Simulation summary

Within ωB97X-D3(BJ), the gas-phase ligand exchange MoOCl3 + AlH3 → MoH(O)Cl2 + AlH2Cl is found to have a ΔS_rxn at 298 K and 1 bar of 12.5 J/(mol K) and a zero-point energy correction to the reaction enthalpy of 5.1 kJ mol⁻¹.
Within ωB97X-D3(BJ), the gas-phase oxidative addition Pt(CH3)2(cod) + SiH2Cl2 → PtH(SiHCl2)(CH3)2(cod) (cod: 1,5-cyclooctadiene) is found to have a ΔS_rxn at 298 K and 1 bar of -183.9 J/(mol K) and a zero-point energy correction to the reaction enthalpy of 10.3 kJ mol⁻¹.
the gas-phase reaction HN(CH3)2 + cyclo[OSiH2OSiH2OSiH2] → CH3N(CH3)SiH2OSiH2OSiH2OH (second reactant: a molecular model of a siloxane ring of three Si; surface modeled: silica) was studied in ωB97X-D3(BJ), where its ΔS_rxn at 298 K and 1 bar equals -141.6 J/(mol K) and its zero-point energy correction to the reaction enthalpy equals 1.5 kJ mol⁻¹.
Within ωB97X-D3(BJ), the gas-phase protolysis Sc(N(CH3)2)3 + HCl → Sc(N(CH3)2)2Cl + HN(CH3)2 is found to have a ΔS_rxn at 298 K and 1 bar of 29.2 J/(mol K) and a zero-point energy correction to the reaction enthalpy of 16.4 kJ mol⁻¹.